[SevenNet-l3i5 (machine-learned potential)] CoGaNi2 in P4/mmm, no. 123: atomic volume = 11.5 Å^3/atom
[EV93] Ag5Au6Sn in C2/m, no. 12: D(E) averaged from about 0.4 eV below to about 0.4 eV above E_F = 0.283 states/eV per atom